Calculated properties

compound & symmetry & case & theory & remark & result \\
\hline
As$_{3}$GaIn$_{5}$P$_{3}$ & Cm & point defect $\mathrm{Ga_{P}}$ (q = 0) (site 1 of 3), 36-atom cell, from the pure elements & r2SCAN+rVV10+SOC & doubtful: it includes the strain energy of another functional's geometry & formation energy 2.3 eV \\
CsFH$_{2}$Na$_{2}$ & Immm & point defect $\mathrm{Va_{H}}$ (q = 0), 30-atom cell & LDA & - & net spin moment of the cell 0.911 μB; largest spin moment on one atom 0.238 μB \\
O$_{4}$SnSr$_{2}$ & Cmce & point defect $\mathrm{In_{Sn}}$, 1 in 4 & WC & doubtful: it includes the strain energy of another functional's geometry & substitution energy 2.3 eV \\
Pd$_{7}$V$_{5}$(110) surface & C2/m & 10.3 Å film & HSE06 & doubtful: it includes the strain energy of another functional's geometry & surface energy 2.0 J/m2 \\